Computed values

CrLaO₄Cl (C2/m) | HSE06 | calculated band gap: 2.87 eV
CrHPO3·2H2O (P212121) | HSE06 | calculated band gap: 4.51 eV
ordered K₀.₅Li₀.₅TlCl₄ (I-4) | r2SCAN+rVV10 | calculated band gap: 2.45 eV
IrErSi (Pnma) | r2SCAN (remark: 4f levels left out) | calculated band gap: 0.00 eV
PtPdK₂Br₆ (Fm-3m) | HSE06 | calculated band gap: 0.00 eV
FeGeSbO₆ (P4₂nm) | r2SCAN+U | calculated band gap: 2.44 eV
VS4At (P-1) | HSE06 | calculated band gap: 0.00 eV
PtRa₂H₆ (Cmce) | HSE06 | calculated band gap: 2.99 eV
ThB₃H₁₂ (Fm-3c) | HSE06 | calculated band gap: 0.00 eV
Ti₈MgO₁₆ (P1) | HSE06 | calculated band gap: 0.88 eV
InAg₈Ca₃ (R3m) | r2SCAN | calculated band gap: 0.00 eV
CdRb₃B₅O₁₀ (P2₁/c) | HSE06 | calculated band gap: 5.50 eV
SnThLi₂Se₄ (P2/m) | HSE06 | calculated band gap: 1.20 eV
InAgBaF₆ (P312) | HSE06 | calculated band gap: 4.41 eV
VBaN₃ (P2₁/m) | HSE06 | calculated band gap: 0.38 eV
CaHPO3·H2O (P21/c) | HSE06 | calculated band gap: 8.11 eV